r²SCAN gives CoCu₄NiAl₆ in No. 10 (remark: doubtful) a DOS within ~0.4 eV of E_F of 0.271 states/eV per atom.
PBEsol gives a substitutional La impurity at the Ba site (next to 3 O) in Ba₆IrO₂ in No. 12 (site fraction 1/18) a DOS within ~0.4 eV of E_F of 0.697 states/eV per atom.
HSE06 gives Ba₅SrMg₄ in No. 123 a DOS within ~0.4 eV of E_F of 0.871 states/eV per atom.
vdW-DF2 predicts that a substitutional Mo impurity at the Fe site (site 1 of 3) in Fe₃Co₅ in No. 99 (site fraction 1/12) has a DOS within ~0.4 eV of E_F of 1.224 states/eV per atom, a spin polarization ratio near the Fermi energy of -56.21 %, a total spin magnetic moment of the cell of 59.51 μB and a maximum local spin moment of 2.694 μB.
r2SCAN+rVV10 gives Co₃Pt in No. 139 a DOS within ~0.4 eV of E_F of 0.870 states/eV per atom, a spin polarization ratio near the Fermi energy of -73.61 % and a maximum local spin moment of 2.075 μB.
r²SCAN predicts that a neutral H interstitial in MgHfRhGa in No. 216 (32-atom simulation cell) has a DOS within ~0.4 eV of E_F of 0.393 states/eV per atom.
HSEsol gives a substitutional Mg impurity at the In site (6-fold site) in Ni₂AgIn in No. 164 (site fraction 1/9) a DOS within ~0.4 eV of E_F of 0.445 states/eV per atom.
PBEsol gives a neutral Sb vacancy in LaYSbTe in R3m (28-atom cell) a DOS within ~0.4 eV of E_F of 0.512 states/eV per atom.
HSE03 gives Re substituting for Cu (site 2 of 2) in Cu3SbSe4 in I-42m (1 in 12) a DOS within ~0.4 eV of E_F of 0.257 states/eV per atom.
r²SCAN predicts that a substitutional Lu impurity at the Sc site in ScZrSnC in No. 164 (site fraction 1/8) has a DOS within ~0.4 eV of E_F of 0.368 states/eV per atom.
PBEsol gives a substitutional Au impurity at the Pd site (site 3 of 4) in Ti₂Pd₉Ge in No. 123 (site fraction 1/36) a DOS within ~0.4 eV of E_F of 0.386 states/eV per atom.
r2SCAN+SOC predicts that a neutral Cu monovacancy in Cu₂ZnGaTe₄ in No. 121 (32-atom simulation cell) has a DOS within ~0.4 eV of E_F of 0.474 states/eV per atom.